DFT results

SevenNet-l3i5 (machine-learned potential) run on rhombohedral BaMn4O8 (R-3m) finished: lowest Γ-point phonon frequency excluding acoustic modes (imaginary reported as negative) = -30.40 cm^-1
PBEsol run on tetragonal Ba3Bi2O6 (I4/mmm) finished: mean atomic volume = 19.1 A^3/atom
LDA run on orthorhombic CsLuO6Ti2 (Amm2) (remark: doubtful: it includes the strain energy of another functional's geometry) finished: formation energy from the elements = -3.18 eV/atom
PBE+D3(BJ) run on monoclinic Al4SSeTe2 (Pm) (remark: doubtful) finished: static k value = 9.4